Computed values

Q: What does PBEsol give for lanthanum orthoantimonate (Pbcn, No. 60)?
A: The formation energy is -2.41 eV per atom.

Q: What does r2SCAN give for PbS (P63mc) (remark: doubtful: it includes the strain energy of another functional's geometry)?
A: The formation energy is -0.63 eV per atom.
Experimentally, PbS (Fm-3m) has a formation enthalpy of -100.4 kJ/mol, or -0.5203 eV/atom (298 K).

Q: What does PET-MAD-S 1.6 (machine-learned potential) give for ordered W0.5Mo0.5 (Pmmm, No. 47)?
A: The formation energy is 0.00 eV per atom.

Task: estimate the LDA result for Zn5S3Se2 (R3m).
Answer: formation energy -0.79 eV per atom

Task: estimate the r2SCAN result for MgTiSnO5 (Cmc2_1, No. 36) (remark: doubtful: it includes the strain energy of another functional's geometry).
Answer: formation energy -2.71 eV per atom

Q: What does PBEsol give for SnSi3 (P21/m)?
A: The formation energy is 0.15 eV per atom.

Task: estimate the r2SCAN result for CaSb2 (P21/m).
Answer: formation energy -0.72 eV per atom

Task: estimate the PBEsol result for SnPbSi3Ge5 (P1, No. 1).
Answer: formation energy 0.10 eV per atom